The point defect As(Mo) (site 1 of 2) in MoN (P6_3/mmc) (site fraction 1/16) was studied in r2SCAN, where its a equals 2.855 Å, its length of lattice vector c equals 11.54 Å and its volumetric strain based on volume per atom equals 1.959 %.
Within LDA, Nb substituting for Hf in Hf2TiS2Se4 (P-3m1) (1 in 8) (remark: doubtful: it includes the strain energy of another functional's geometry) is found to have a substitutional energy of 1.53 eV.
Within PBEsol, Mn2InBiO6 (R3) is found to have a maximum atom-resolved spin moment of 3.650 μ_B.
Within HSE06, the point defect Ga(Cu) in a sheet of CrCu2Se4 (site fraction 1/8) is found to have an EA of 5.05 eV.
Mn substituting for Rh in ScRh2CoB (P4/mmm) (1 in 12) was studied in LDA (remark: doubtful: it includes the strain energy of another functional's geometry), where its substitutional energy equals 1.28 eV.
Within PET-OMAD-S (machine-learned potential), the neutral point defect V(Au) (site 2 of 6) in Au12Ba (C2/m) (26-atom host supercell, Au-rich regime) is found to have an E_form of 0.74 eV.
Within HSE06, the (110) surface of Co2TaTi (P4/mmm) (t_film = 4.0 Å) is found to have a calculated band gap of 0.00 eV.
Na6CrFeSi2C2O14 (Pm) was studied in PBEsol+U (remark: not the ground state), where its magnetic moment equals 0.31 Bohr magnetons per atom.
A neutral Cs vacancy in Cs2ZrCl6 (Fm-3m) (36-atom cell) was studied in r2SCAN, where its total spin magnetic moment of the cell equals 0.998 μ_B and its maximum atom-resolved spin moment equals 0.036 μ_B.
The neutral point defect S(i) in ordered In0.875Ga0.125Se0.75S0.25 (P3m1) (48 atoms per supercell) was studied in r2SCAN+D3(BJ), where its maximum atomic displacement in the host lattice equals 1.126 Å.
Within r2SCAN, the (100) surface of AlTiZrSc (P4/nmm) (t_film = 10.4 Å) is found to have a density of states N(E) averaged over approximately EF ± 0.2 eV of 1.191 states/eV per atom.
The (110) surface of Al2CS (I-42d) (t_film = 5.3 Å) was studied in r2SCAN+D3(BJ), where its EA equals 4.00 eV.